Simulation summary

[r²SCAN] Mg atom inserted into amorphous La2Si2O7, in the 0 charge state, mean over the most stable site of each cell (remark: a learned potential made the glass): Mg Bader charge = 1.73 e, spin moment of the whole cell (N↑ − N↓) = 0.0 Bohr magnetons
[r2SCAN on r2SCAN+rVV10 geometries] NiSi(010) (clean surface, Pnma indexing, b = shortest axis), Mg atom (bonded to 5 C, and to 2 Ni and Si of the surface) of adsorbed MgCp2 (with a ligand detached from its metal), adsorbate coverage of 0.89 per nm² (remark: the thin slab distorts; the surface is metastable, as it has a lower form; partly dissociated, with a bond stretched by over 18%; at best metastable, as a reacted form is lower): initial-state Bader charge of Mg (no core hole) = 1.59 e, final-state Bader charge of Mg, including the core-hole charge = 1.36 e, increase in the adsorbate's Bader electron population with the core hole (an overestimate of the charge transfer) = 1.11
[r²SCAN] ScAl (Pm-3m), vacancy-mediated migration of Mg, Al-site substitutional–vacancy pair, vacancy also on the Al site: Bader charge on Mg at the saddle point = 1.06 e, Mg magnetic moment at the saddle point = 0 Bohr magnetons, transition-state relaxation volume = 15.0 Å^3, minimum Mg-Sc distance at the transition state = 2.94 Å, minimum Mg-Al distance at the transition state = 3.15 Å
[r²SCAN] HfN (Fm-3m), Mg_Hf defect: net Bader charge of magnesium = 1.73 e, local magnetic moment on Mg = 0 Bohr magnetons, V_rel = -2.2 Å^3, shortest magnesium-nitrogen distance = 2.24 Å